DFT results

Calculations on a tetragonal CaYRh₂(110) slab (P4/mmm, tetragonal) (film thickness 9.5 Å) with HSE06 (remark: doubtful: it includes the strain energy of another functional's geometry) yield a surface energy of 1.23 J/m2. With r2SCAN50, we obtain for yttrium at the lutetium position in pyrochlore Lu₂Sn₂O₇ (substitution level 1/8) a calculated widest gap near the Fermi level of 7.805 eV and a calculated gap between filled and empty levels of 7.805 eV. With r2SCAN+D3(BJ), we obtain for a sheet of CdAlCl4 (P-1) (1 layer) an ionization energy of 6.59 eV. With r²SCAN, we obtain for a monoclinic Ni₇In₃(100) slab (C2/m, monoclinic) (film thickness 6.5 Å) a mean distance to the nearest neighbour of 2.547 Å, a distance between the film's outermost nuclei of 5.261 Å and a shortest distance between two atoms of 2.446 Å. Calculations on trigonal Nb₃TiC₂Ge₂ (P3m1, trigonal) with r²SCAN yield an energy of formation of -0.69 eV/atom. With vdW-DF2, we obtain for zirconium at the niobium position (7-fold site) in orthorhombic Nb₂B₃ (Cmcm, orthorhombic) (dopant: Zr, 25%) a density of states within about 0.4 eV of the Fermi level of 0.278 states/eV per atom. With r²SCAN, we obtain for Bi substituting for S in KMgCuS2 (P-1) (1 in 12) a net spin moment of the cell of 1 μB and a largest spin moment on one atom of 0.173 μB. With PBEsol, we obtain for orthorhombic BaAg₅Ga₂ (Immm, orthorhombic) a bulk modulus of 71 GPa. Calculations on Co2Al2Ge (P-3m1) with r²SCAN yield a lattice constant a of 3.944 Å and a lattice constant c of 4.906 Å. With LDA, we obtain for a neutral missing copper atom in cubic TiRhCuAl (F-43m, cubic) (32-site supercell) a density of states within about 0.4 eV of the Fermi level of 0.742 states/eV per atom. Calculations on iron at the iridium position in cubic RuIr₃ (Pm-3m, cubic) (substitution level 1/24) with HSE06 yield a density of states within about 0.4 eV of the Fermi level of 0.629 states/eV per atom, a spin polarisation near the Fermi level of -1.87 % and a largest spin moment on one atom of 3.612 μB. Calculations on sulfur at the oxygen position (next to 4 Y) in rhombohedral Y₆TaO₁₂ (R-3, rhombohedral) (dopant: S, 4.17%) with r²SCAN yield a lattice constant a of 9.835 Å, a lattice constant c of 9.373 Å and a change in volume per atom of 2.478 %. Calculations on sulfur at the oxygen position (site 4 of 11) in triclinic Bi₄Ta₂O₁₁ (P-1, triclinic) (substitution level 1/22) with r²SCAN yield a substitution energy of 2.80 eV. With PET-OMat-S (machine-learned potential), we obtain for a neutral missing gallium atom (site 5 of 6) in monoclinic ordered In₀.₂₅Ga₀.₇₅As₀.₁₂₅Sb₀.₈₇₅ (Cm, monoclinic) (48-site supercell, all Δμ = 0 relative to the elemental phases) a defect formation energy of 2.30 eV. Calculations on silver at the copper position (6-fold site) in cubic Ti₃Cu₃O (Fd-3m, cubic) (substitution level 1/12) with r2SCAN+rVV10 yield a density of states within about 0.4 eV of the Fermi level of 0.841 states/eV per atom. Calculations on the (110) surface of Ba2YMoO6 (Fm-3m) (5.9 Å film) with r²SCAN yield a surface energy of 1.29 J/m2. With r²SCAN, we obtain for orthorhombic NbCo₆Al₅ (Cmmm, orthorhombic) (remark: doubtful: it includes the strain energy of another functional's geometry) an energy of formation of -0.50 eV/atom. Calculations on neutral antisite silver on the magnesium sublattice in tetragonal MgPd₂Ag (P4/mmm, tetragonal) (32-site supercell) with PBEsol yield a density of states within about 0.4 eV of the Fermi level of 0.401 states/eV per atom. Calculations on tetragonal YScGa (P4/nmm, tetragonal) with LDA yield a density of states within about 0.2 eV of the Fermi level of 1.608 states/eV per atom. Calculations on Si substituting for Te in wurtzite MgTe (P63mc) (1 in 18) with PBE0 yield a net spin moment of the cell of 2 μB and a largest spin moment on one atom of 0.403 μB. With HSE06, we obtain for a tetragonal CaNi₂Ga₂(100) slab (P4/nmm, tetragonal) (film thickness 6.2 Å) a calculated band gap of 0.00 eV. Calculations on carbon at the germanium position (site 6 of 8) in monoclinic Ge₄Si₃ (Cm, monoclinic) (substitution level 1/24) with PBEsol yield a substitution energy of 1.74 eV. Calculations on neutral antisite ruthenium on the phosphorus sublattice (9-fold site) in hexagonal YRu₆P₄ (P-6m2, hexagonal) (33-site supercell) with r²SCAN (remark: doubtful: the average over energy may be far from the value at the Fermi level itself, and can even change the other way) yield a density of states within about 0.4 eV of the Fermi level of 0.402 states/eV per atom. With r²SCAN, we obtain for Sb substituting for Bi in La3Sn4Bi (I4/mcm) (1 in 4) a density of states within about 0.4 eV of the Fermi level of 0.528 states/eV per atom. Calculations on monoclinic ordered MoSe₀.₅Te₁.₅ (Pm, monoclinic) with LDA yield a calculated band gap of 0.00 eV. Calculations on a (001) thin film of NiFe₂Se₄ (~10 Å thick, outermost Se replaced by S) with PBEsol yield a mean distance to the nearest neighbour of 2.234 Å, a height between the outermost atoms of 9.638 Å and a distance from a replaced site to the nearest atom of the rest of the film of 2.066 Å. With HSE06+D3(BJ), we obtain for monoclinic Hf₄NbS₁₀ (C2/m, monoclinic) a calculated band gap of 0.00 eV. Calculations on a trigonal ordered YPt₂In₀.₅Al₀.₅(10-10) slab (P-3m1, trigonal) (film thickness 11.5 Å) with WC yield a density of states within about 0.2 eV of the Fermi level of 0.511 states/eV per atom. Calculations on the (010) surface of AgCu5 (Amm2) (6.6 Å film) with HISS yield a density of states within about 0.2 eV of the Fermi level of 0.199 states/eV per atom. With HSE06, we obtain for Mo substituting for Ta in Zr2TaWC4 (P2/m) (1 in 4) a substitution energy of 1.71 eV. Calculations on the (11-20) surface of Ru2Co3Ni (P3m1) (7.8 Å film) with PBEsol yield a net moment of 0.97 μB/atom. With PET-OMat-S (machine-learned potential), we obtain for tetragonal LaRh₂B₂N (I4/mmm, tetragonal) a volume of 12.7 Å³/atom.